First-principles data

Within PBEsol, the band of the O-H stretch of hydrogen-bonded OH bonded to Si (the higher in wavenumber of 2 such; one mode per cell) at the reacting site before the step Sn-O-H* + HfCl4 → Sn-O-HfCl3* + HCl (earlier: SnCl4 binds at O-H and loses Cl as HCl, then H2O replaces the grafted group's Cl with OH, releasing HCl (three times)) on low-cristobalite SiO2(101) (single-silanol coverage: 4.9 nm⁻²) (1.6 nm² cell) (remark: not checked against measurements; rough, from few k-points) is found to have an IR intensity per cell summed over both in-plane directions of 1200 km/mol.